Computed values

crystal	symmetry	system	theory	E_surf [J m⁻²]
luzonite-type In₀.₂₅Ga₀.₇₅As(100) surface	-	terminated by half a plane of Ga, with 2 As beneath	r2SCAN+rVV10	0.97
Cs₂PSe₅(100) surface	P1̄	Se-terminated, with Cs beneath	r2SCAN+rVV10	0.24
AuCu₂PSe₄(001) surface	I4̄2m	terminated by half a plane of Cu, with 2 Se beneath	r²SCAN	0.26
CoAs2	P21/c	(001) surface, ending in As over As and Co	r²SCAN	1.13
Sn₂RhCa(001) surface	Cmcm	Sn-terminated, with CaRh beneath	r²SCAN	0.96
Cs₂H₂SiP₄O₁₄(100) surface	P1̄	HO₂-terminated, with O, CsO₃, Cs, 2 P, P, P and 4 O beneath	r²SCAN	0.22
α-SnO(102) surface	P4/nmm	SnO-terminated, with SnO beneath	r2SCAN+rVV10	0.51
Heusler Ni2MnSn	Fm-3m	(110) surface, ending in Ni2MnSn over Ni2MnSn	r²SCAN	1.34
CrBaF₅(010) surface	P2₁2₁2₁	terminated by half a plane of F, with BaCrF, F, half a plane of F and F beneath	r2SCAN+U	0.73
GaMgN(110) surface	P4/nmm	GaMgN-terminated, with GaMgN beneath	r²SCAN	0.65
GaMnY₃S₇(112̄0) surface	P6₃	Y-terminated, with YS₂ beneath	r²SCAN	0.81
ordered Hf₀.₅Zr₀.₅N(0001) surface	R3̄m	terminated by half a plane of Hf, with N beneath	r²SCAN	3.01
HgK₄As₂(101̄1) surface	R3̄m	K-terminated, with K and As beneath	r2SCAN+rVV10	0.26
Y₂B₅(001) surface	P2₁/c	terminated by half a plane of Y, with B beneath	r²SCAN	2.20
GaCrB₂O₆(112̄0) surface	R3̄	O-terminated, with 2 O beneath	r2SCAN+U	1.52
Sb₄Te₃(0001) surface	R3̄m	Te-terminated, with Sb, Te, Sb, Te and Sb beneath	r2SCAN+rVV10	0.16
Bi₅Y₄Ca(010) surface	Immm	Bi5Y4Ca-terminated, with Bi5Y4Ca beneath	r2SCAN+rVV10	0.66
C14 Mn₂Ta(101̄0) surface	-	Mn-terminated, with 2 Ta beneath	r²SCAN	2.53
Sr9Cu2Zn4O14	C2/m	(20-1) surface, ending in O over O and Sr	r²SCAN	1.12
Bi₂Se₃O₉(100) surface	P2₁/c	O-terminated, with Se beneath	r²SCAN	0.23
wurtzite MnSe(101̄0) surface	-	MnSe-terminated, with MnSe beneath	r²SCAN	0.45
MnP-type MoAs	Pnma	(101) surface, ending in As over As and Mo	r²SCAN	1.13
Bi2SiO5	Cmc21	(100) surface, ending in half a plane of O over Bi	r²SCAN	0.92
PbTl₂GeS₄(302̄) surface	P2₁/c	TlPbGeS₃-terminated, with TlS beneath	r2SCAN+rVV10	0.43
SrTm2S4	Pnma	(100) surface, ending in Sr over S	r²SCAN	0.69
TlGd₂(0001) surface	P6₃/mmc	terminated by half a plane of Gd, with GdTl beneath	r²SCAN	1.04
TaTlS₃(100) surface	Pnma	terminated by Tl (out of TlS), with S, half a plane of S, Ta, TlS, S (out of TlS) and Ta beneath	r²SCAN	0.27
Rb2ZnBr4	P21/c	(001) surface, ending in Br over Rb	r2SCAN+rVV10	0.17
IrSn₃S₈(0001) surface	R3̄m	S-terminated, with 3 S beneath	r2SCAN+rVV10	0.17
alpha-CoSO₄(110) surface	-	O-terminated, with S and 2 O beneath	r2SCAN+U	0.79
AgPt₂Ni(101̄4) surface	R3̄m	AgPt2Ni-terminated, with AgPt2Ni beneath	r²SCAN	1.49
SrSiTeO₆(112̄0) surface	P312	O-terminated, with O and O beneath	r²SCAN	1.26